Simulation summary

GGA-PBE gives a (110) slab of LuLaN₂ [P4/mmm, no. 123] (slab thickness = 12.4 Å) (remark: doubtful: the k-points may have missed a band edge, or a crossing of bands) an electron affinity (EA) of 2.46 eV.

DFT-LDA predicts that a sheet of CdTiCl6 has an electron affinity (EA) of 6.02 eV.

rev-vdW-DF2 gives a sheet of PbBr2 [P63mc] (1 layer) an electron affinity (EA) of 4.40 eV.

HSE06+D3(BJ) gives a sheet of CdH2O2 an electron affinity (EA) of 1.72 eV.

GGA-PBE gives the (010) surface of Sc5InN6 [C2/m] (14.5 Å film) an electron affinity (EA) of 3.07 eV.

HSE06@PBE predicts that a (110) slab of c-boron nitride (slab thickness = 16.7 Å) has an electron affinity (EA) of 3.62 eV. In experiments on BN (cubic, F-43m), the electron affinity is -0.3 eV.

PBE+D3 predicts that a (112̄0) slab of ZnMgO₂ [P3m1, no. 156] (slab thickness = 4.9 Å) has an electron affinity (EA) of 3.41 eV.

HSE06@PBE predicts that a (110) slab of chalcopyrite silver thiogallate (slab thickness = 5.9 Å) has an electron affinity (EA) of 4.08 eV.